Calculated properties

crystal & functional & r2SCAN gap without the coupling [eV] & experimental value \\
\hline
lithium niobate-type magnesium metatitanate & r²SCAN & 3.89 & MgTiO3 (R-3): band gap 3.7 eV (298 K) \\